crystal  space group  method  ΔHf [eV atom⁻¹]
Lu₂Ni₂In  Cmmm  r²SCAN  -0.55
BiNbO₄  Pnc2  r2SCAN+U  -2.37
Cu₂MnO₃  Cm  r2SCAN+U  -1.25
KOsO3  Pm-3m  r2SCAN+rVV10  -1.49